Simulation summary

Compound  Symmetry  Method  Result
rhombohedral Y3O3Se  R-3  r2SCAN  mean Bader charge (Y) 2.03 e; mean Bader charge (O) -1.46 e; mean Bader charge (Se) -1.45 e
orthorhombic Cs2NaTlBi2  Ibam  r²SCAN+rVV10  mean Bader charge (Cs) 0.67 e; mean Bader charge (Na) 0.79 e; mean Bader charge (Tl) 0.01 e; mean Bader charge (Bi) -1.07 e
tetragonal Mn2FeZnC  P4/mmm  r2SCAN  mean Bader charge (Mn) 0.74 e; mean Bader charge (Fe) 0.41 e; mean Bader charge (Zn) -0.25 e; mean Bader charge (C) -1.64 e
rhombohedral Pb2TeSe  R-3m  r²SCAN+rVV10  mean Bader charge (Pb) 0.86 e; mean Bader charge (Te) -0.77 e; mean Bader charge (Se) -0.94 e
cubic VCrIrSi  F-43m  r2SCAN  mean Bader charge (V) 1.10 e; mean Bader charge (Cr) 0.32 e; mean Bader charge (Ir) -1.75 e; mean Bader charge (Si) 0.33 e
rhombohedral Eu3Pd2  R-3  r2SCAN  mean Bader charge (Eu) 1.04 e; mean Bader charge (Pd) -1.56 e
tetragonal Sr2Pd4AgGa3  P-4m2  r2SCAN  mean Bader charge (Sr) 1.43 e; mean Bader charge (Pd) -0.81 e; mean Bader charge (Ag) -0.23 e; mean Bader charge (Ga) 0.20 e
cubic Y2IrAg  Fm-3m  r2SCAN  mean Bader charge (Y) 1.65 e; mean Bader charge (Ir) -2.25 e; mean Bader charge (Ag) -1.05 e